Calculations on an O atom (bonded to 3 Ga at 1.87 to 1.93 Å) (the higher in coupling of 2 such) in a-GaZnO (Ga:Zn = 2:1) (defect-free, quenched sample 6) with r2SCAN meta-GGA (remark: such values missed their lab check; a learned potential made the glass) yield a ¹⁷O quadrupolar coupling constant C_Q of 5.98 MHz and an EFG asymmetry parameter η of 0.16.
Calculations on the reaction Li(tfac)* → Li vacancy + Li(tfac)(g) (tfac = trifluoroacetylacetonate) at a top Li atom (originally bonded to 5 F) on LiF(100) (1.18 nm² cell) with ωB97M-V//r²SCAN+rVV10 (remark: not checked against measurements) yield a desorption energy of the volatile etch product of 2.35 eV.
With HSE06 hybrid DFT, we obtain for the Sc_Zr-La_Zr complex in monoclinic zirconium oxide (charge -1, spin 1/2, about C1 symmetry, nucleus: Zr with 7 O at 2.02 to 2.37 Å, 2.09 Å from the atom with the most spin) (remark: this charge is never the stable one; the isotropic part is numerically unsure by about 3 MHz; the isotropic part lacks core polarization) a zirconium-91 principal hyperfine coupling (smallest in magnitude) of 13.4 MHz, an A(⁹¹Zr) principal value (middle in magnitude) of 14.7 MHz and a largest-magnitude principal value of the ⁹¹Zr hyperfine tensor of 16.0 MHz.
Calculations on the Sn_Si-Au_Si complex in c-elemental silicon (charge +1, spin 1, about C3v symmetry, nucleus: Si with 3 Si at 2.34 to 2.37 Å and 1 Sn at 2.54 Å, 4.24 Å from the atom with the most spin, mean of 3 alike) with HSE06 hybrid DFT (remark: the ground state is unsure) yield a Voronoi atomic spin population ρ of 0.022 electrons, a PAW-sphere s spin population of the atom of 0.001 electrons and a PAW-sphere p spin population of the atom of 0.010 electrons.
Calculations on a hydroxyl's O at interstitial H (charge +1) in a-GaZnO (Ga:Zn = 1:1) with r²SCAN with a full core hole (remark: such values missed their lab check; a learned potential made the glass; some sites include a lasting rearrangement of the glass) yield a 32-site average of the O K-edge NEXAFS centroid shift with respect to the same atom in the defect-free cell of 0.88 eV, a change in centroid energy of an atom's O K-edge absorption on introducing the defect, lowest of 32 sites of 0.51 eV, a shift in the centre of gravity of the O K-edge absorption with respect to the same atom in the absence of the defect, maximum across 32 sites of 1.43 eV, a 1σ dispersion of the change in X-ray absorption centroid position at the oxygen K edge over 32 sites of 0.22 eV, a ΔE_centroid(O K-edge), defect minus pristine at the same atom, mean of 6 sites bonded to 2 Ga of 1.03 eV and an average shift in the center of gravity of the O K-edge absorption relative to the same atom without the defect (12 sites with 1 Ga and 1 Zn nearest neighbors) of 0.85 eV.
Calculations on Ta(HI)(NH)I₄* → Ta(NH)I₄* + HI* on the N-terminated ε-TaN(101̄1) surface with harmonic transition-state theory on optB88-vdW//rev-vdW-DF2 (remark: the same calculation in rev-vdW-DF2 missed its lab check on barriers; further bonds break past the saddle) yield a log10 k_fwd (s⁻¹) at 200 °C of 12.2, a log10 k_fwd (s⁻¹) at 300 °C of 12.2 and a log10 k_fwd (s⁻¹) at 400 °C of 12.2.
With DD-RSH-CAM, we obtain for Li on Al's site in InAl7N8 (space group Cm) (an ordered alloy, on the 2a site with 4 N neighbours at a mean 1.91 Å) (remark: a lower state may be missing; a further charge may be stable) a most positive stable charge state of 4 e and a lowest charge state that is stable of -2 e.
Calculations on the adsorbed product of the step O-H* + SiH3(NiPr2) → O-SiH3* + HNiPr2 on 4H-SiC(0001), with one OH on each top Si atom (coverage 1.02 per nm²) with r²SCAN on r²SCAN+rVV10 geometries (remark: an idealized termination; the product may have lower forms) yield a ΔE_vac (adsorbate-covered minus adsorbate-free surface) of -0.04 eV.
With DD-PBE0 on HSE06 geometries, we obtain for the Ti_Hf-In_Hf complex in m-hafnium dioxide (charge 0, spin 1/2, about C1 symmetry, nucleus: In with 7 O at 2.10 to 2.40 Å, part of the defect, 2.34 Å from the atom with the most spin) (remark: a lower, rearranged state exists; the isotropic part lacks core polarization) a Fermi contact hyperfine parameter a of ¹¹⁵In of -36.5 MHz and an axial component of the ¹¹⁵In hyperfine tensor, (A∥ − a_iso)/2 of -0.93 MHz.
With r2SCAN meta-GGA, we obtain for an In atom (bonded to 6 O at 2.15 to 2.25 Å) in a-InZnO (In:Zn = 2:1) (defect-free, quenched sample 7) (remark: such values missed their lab check, which had only other elements; a learned potential made the glass) a ¹¹⁵In NMR quadrupolar coupling parameter C_Q of -97 MHz and an EFG asymmetry parameter η of 0.62.
Calculations on O diffusion toward the bulk at the tetragonal MoSi₂(112) surface with Si termination (the most weakly bound atom of an adsorbed layer of 9.7 O atoms/nm² (8 per cell), with the others left on the surface, from its most stable site on the surface to that up to 2.15 Å deep) with r²SCAN+rVV10 on rescaled rev-vdW-DF2 geometries (remark: not checked against measurements; the layer reconstructs the surface, and other reconstructions may be lower; metastable, as a structure with another adatom moved lies lower) yield a zero-point-exclusive overall barrier height of 1.52 eV.
Calculations on an O atom (bonded to 2 In and 1 Ga; to 3 In and 1 Ga without the defect; 2.69 Å from the defect) at an O vacancy (charge 0; the missing O was bonded to 2 In and 1 Ga; nearest metals In at 1.6 Å, Ga at 1.7 Å, In at 2.4 Å, Zn at 3.3 Å and In at 3.6 Å) in amorphous In-Ga-Zn oxide (In:Ga:Zn = 5:1:6) with HSE06 on r²SCAN geometries (remark: such values missed their lab check; a learned potential made the glass; it may ionize in a larger cell) yield a ¹⁷O quadrupolar coupling constant C_Q of -5.29 MHz.